ScSbSe2Te (R3m, #160)
functional: DFT-HSE06
computed direct band gap: 1.482 eV

CsSbF6 (R-3)
functional: GW (G0W0@PBE)
computed direct band gap: 9.292 eV